## CrNi2 in I4/mmm, (001) surface plane, 16.0 Å thick layer
HISS results
density of states within about 0.2 eV of the Fermi energy: 0.621 states/eV per atom

## CuFeSb in P4/nmm, (100) surface plane, 5.8 Å thick layer
DFT (PBEsol) results
density of states within about 0.2 eV of the Fermi energy: 0.737 states/eV per atom
degree of spin polarisation around EF: -36.40 %
highest spin magnetic moment among all atomic sites: 2.420 μ_B